First-principles data

[PBEsol on rescaled r2SCAN geometries] one carbon atom introduced into the amorphous WSi2 structure, in one cell, at the highest saddle of the easiest endless path, with nearby atoms Si 1.84, Si 1.85, Si 1.89, Si 2.33, W 2.58 Å away, without zero-point energy (remark: not checked against measurements; for H in metallic glasses such barriers are mostly above the measured ones; a learned potential made the glass): activation energy of permeation (per atom, from diamond) = 2.36 eV, activation barrier for diffusion = 2.16 eV
[r2SCAN+rVV10] fluorine adatom on a clean niobium (110) surface, θ = 0.81 nm⁻²: d_min(F_ads-Nb_surf) = 2.21 Å
[harmonic transition-state theory on r2SCAN+rVV10//rev-vdW-DF2] reaction Al(iPr-amd)(CH3)2* → Al(iPr-amd)(CH3)* + CH3* on Al-terminated θ-CuAl2(001), iPr-amd: N,N'-diisopropylacetamidinate (remark: the same calculation in rev-vdW-DF2 missed its lab check on barriers; the barrier may be too low, as DFT didn't follow the whole path): log10 kf(200 °C) in s⁻¹ = 9.3, log10 kf(300 °C) in s⁻¹ = 10.2, log10 kf(400 °C) in s⁻¹ = 10.7, base-10 logarithm of the per-site reverse rate constant in s⁻¹ at 300 °C and unit coverages = 5.6, log10 of the fraction of gas-phase collisions with the surface that lead to reaction at 300 °C = -2.2
[rev-vdW-DF2] BH-covered Ni(111), in-plane cell area 0.85 nm² (remark: not checked against measurements; the surface itself rearranges; at best metastable in rev-vdW-DF2): mean energy of formation per adsorbate from BH3(g) and H2(g) at 23.6 per nm² = -1.16 eV
[r2SCAN+rVV10] CoCp2 adsorbed on amorphous Si3N4 with 4.3 NH2 and 4.3 NH per nm², coverage 0.86 per nm², intact (remark: one small patch, and a learned potential made the glass; the surface is metastable, as it has a lower form): closest nonbonded contact between adsorbate Co and surface H = 2.99 Å, largest change in d(Co–C) from the free to the adsorbed molecule = 0.078 Å, maximum change in C–C bond length upon adsorption = -0.037 Å
[r2SCAN with HSE06 band edges] Si2ON2 [Cmc21], interstitial Ti (remark: a lower state may be missing; an unsure finite-size correction; such peaks were too low in GaN): peak emission energy Eem for hole capture at charge +1 (if radiative) = 2.88 eV
[HSE06 + Boltzmann transport with a constant mean free path] LuPtSi [Pnma], r2SCAN-optimized geometry with lattice parameters b < a < c (remark: the same calculation in r2SCAN missed its lab check; so anisotropic that a polycrystal's value can lie far from the mean): ordinary Hall coefficient R0 at 295 K in a weak field parallel to a (negative for electron-like carriers) = 3.92 ×10⁻¹⁰ m³/C, initial slope dρ_H/dB of the ordinary Hall resistivity for B ∥ b at 295 K (negative if electron-like) = 1.59 ×10⁻¹⁰ m³/C, low-field ordinary Hall coefficient RH at 295 K for B ∥ c = 3.28 ×10⁻¹⁰ m³/C, direction-averaged ordinary low-field Hall coefficient RH at 295 K (negative for electrons) = 2.93 ×10⁻¹⁰ m³/C
[r2SCAN+rVV10] clean TiN(100) surface, reaction [C5H7O2]* + RuCp2 → C5H5* + [C5H7O2]Ru(C5H5)* (RuCp2 = bis(cyclopentadienyl)ruthenium) at a full inhibitor layer of acetylacetone (enol) (bound by Hacac → C5H7O2* + ½ H2; 3.4 per nm²), less one molecule per cell,, A = 1.78 nm² per cell (remark: not checked against measurements; from a constrained structure, not a true saddle): ΔETS (vs. separated reactants) = 4.53 eV, energy barrier with respect to the adsorbed state = 5.10 eV
[B2GP-PLYP-D3(BJ)//ωB97X-D3(BJ)] gaseous AlMe(OH)2, name: dihydroxo(methyl)aluminium (remark: not checked against measurements): IE_v = 10.91 eV, adiabatic ionization energy = 9.65 eV
[PW6B95-D3(BJ)//ωB97X-D3(BJ)] the gas-phase ligand exchange TaBr5 + Si2H6 → TaHBr4 + SiH3SiH2Br (remark: not checked against measurements): enthalpy change from reactants to products at 298 K = 34.0 kJ/mol
[r2SCAN on r2SCAN+rVV10 geometries] hydroxylated α-Al2O3(0001), with 15.3 bridging OH per nm², C atom (in C3H9HfO3; bonded to 3 H and O; one of 3 alike) of the adsorbed product of the step O-H* + Hf(OMe)4 → O-Hf(OMe)3* + MeOH, coverage 0.73 per nm² (remark: the product may have lower forms): C Bader charge (ground state) = 0.60 e, Bader atomic charge q(C) in the core-hole final state, hole charge counted = -0.53 e, ΔN_Bader of the adsorbate (core-hole state minus ground state, overestimates charge transfer) = 0.12, highest minus lowest initial-state C 1s core-level shift (CLS) among like atoms = 0.12 eV
[a collision-limit estimate on ωB97M(2)//PBE0-D3(BJ)] gas-phase reaction Zr(tBu)Cl3 → ZrCl3 + tBu (remark: not checked against measurements): log₁₀ of the upper-bound high-pressure-limit rate coefficient in s⁻¹ at 200 °C = -9.0, log₁₀ of the upper-bound high-pressure-limit rate coefficient in s⁻¹ at 300 °C = -4.0, log₁₀ of the upper-bound high-pressure-limit rate coefficient in s⁻¹ at 400 °C = -0.5
[r²SCAN] Nb at the Mo/β-Si3N4 coincidence phase boundary, (110) plane of Mo against (0001) plane of β-Si3N4, Γ = 1/1.05 atoms/nm², 15:2 interface supercell, twisted by 19.5°, Si3N4 lattice strained 3.6% and 1.5% (remark: not checked against measurements; an idealized interface, with no sites tried inside the Si3N4; includes a transfer of charge that parted faces wouldn't have): ΔE_seg^s, bulk Mo substitutional site → Si3N4 fracture surface (negative if segregation is favored) = -0.08 eV
[PBE0-D3(BJ)] gas-phase reaction GeCl3(OMe) → GeCl3 + OMe: Ge-O internuclear distance to the outgoing ligand in the undissociated reactant = 1.738 Å, total Wiberg-Mayer bond index to the leaving ligand = 0.81, relaxed bond force constant k_relaxed for the bond that dissociates = 429 N/m, total Bader charge of the departing ligand in the reactant complex = -0.57 e, vertical bond dissociation energy, electronic energy only = 355 kJ/mol
[RPBE + Boltzmann transport with electron-phonon scattering] LuRu [Pm-3m] (remark: the same calculation in r2SCAN missed its lab check): phonon-limited electrical resistivity at 295 K = 9.66 micro-ohm cm, carrier mean free path of the electrons at 295 K, as the ρλ product over the electron-phonon resistivity = 7.13 nm
[r²SCAN] a-InGaZnO4 obtained at a quenching rate of 270 K ps⁻¹, O atom (bonded to 1 In, 1 Ga and 1 Zn; 3.90 Å from the defect) at interstitial H (charge -1; as a hydroxyl; nearest metals Zn at 2.6 Å, In at 2.6 Å, In at 2.7 Å, Ga at 3.0 Å and In at 3.4 Å) (remark: not checked against measurements; a learned potential made the glass; metals trap two of the electrons, and in HSE06 such forms are almost never as stable as charge +1; without the cell's charged background, about 0.2 eV higher per unit of positive charge; with the core hole its sign may differ): O 1s binding energy shift in the initial-state approximation, relative to the O mean in the pristine film = -0.18 eV, defect-induced initial-state shift in the O 1s binding energy of the same atom = 0.19 eV
[scalar-relativistic CCSD(T)] isolated neutral Nb–Sb atom pair, energies in the center-of-mass system, collision at zero impact parameter, lowest state found (remark: not checked against measurements): classical turning point at 1000 eV = 0.704 Å, classical turning point at 3000 eV = 0.501 Å
[r2SCAN+rVV10//rev-vdW-DF2] the reaction SiHF3* → SiF3* + H* on Si-terminated CoSi2(111) (remark: the same calculation in rev-vdW-DF2 missed its lab check; DFT didn't follow the whole path): reaction barrier measured from the adsorbed reactant = 0.37 eV, TS energy vs. gas-phase reactant = 0.14 eV
[RPBE on r2SCAN+rVV10 geometries] short-circuited Mo(110)/Pca2_1-Hf0.5Zr0.5O2(001)/Mo(110) heterostructure, 8 cation planes thick, ordered alloy, bcc Mo strained to fit the film, abrupt single-domain model, polarization counted from cubic fluorite, with Ti in place of all the outermost cations at its top interface (remark: not checked against measurements; such voltages were far off in lab checks, mostly with the wrong sign): built-in potential difference at zero D field (electron SBH, top minus bottom) = 0.01 V
[r²SCAN] amorphous In-Ga-Zn oxide (In:Ga:Zn = 4:2:3), Zn atom (bonded to 4 O; 3.47 Å from the defect) at an O vacancy holding one H (charge -1; as H on metal; the missing O was bonded to 1 In, 1 Ga and 2 Zn; nearest metals Ga at 1.7 Å, Zn at 2.1 Å, In at 2.5 Å, Zn at 2.9 Å and Zn at 3.5 Å) (remark: such values missed their lab check; a learned potential made the glass; it may ionize in a larger cell; metals trap two of the electrons, and in HSE06 such forms are almost never as stable as charge +1; the sign means little, as η is near 1): QCC C_Q for Zn-67 = 5.0 MHz, asymmetry ηQ of the quadrupole coupling tensor = 0.93
[ωB97X-D3(BJ)] gaseous LaCp3⁺, doublet, cation of: tris(cyclopentadienyl)lanthanum: shortest center-to-ligand La-C distance = 2.733 Å, longest La–C distance from the central atom to a ligand = 2.931 Å, smallest Cp-La-Cp angle = 115 degrees, largest Cp-La-Cp angle = 129 degrees
[HSE06//r2SCAN+rVV10] Si(110), with one H on each top Si atom, after adsorbing 0.8 HCl per nm², removal of one surface atom as SiCl(g), 1.25 nm² cell (remark: not checked against measurements; a rebuilt layer, which a real surface needn't reach; an upper bound): lowest removal energy found among the sites, with any ligands supplied by the surface = 5.47 eV
[ωB97M-V//ωB97X-D3(BJ)] gaseous AsEt2⁺, cation of: diethylarsenic: lowest-energy spin multiplicity = 1
[LAK on r2SCAN geometries] amorphous InGaZnO_x (In/Ga/Zn molar ratio 2/1/3), In atom (neighbours O at 2.04, 2.06, 2.07 and 2.08 Å; nearest metal In at 3.31 Å; 2.78 Å from the defect) at an O vacancy (charge +1; the missing O was bonded to 2 In, 1 Ga and 1 Zn; nearest metals In at 1.9 Å, Zn at 2.2 Å, Ga at 2.3 Å, In at 2.8 Å and Zn at 3.7 Å) (remark: a learned potential made the glass; this form is never the stable one in HSE06): atomic s spin population ρs in the PAW sphere = 0.001 electrons, np↑ − np↓ within the atomic PAW sphere = -0.002 electrons, local d spin magnetization in the PAW sphere = 0.002 electrons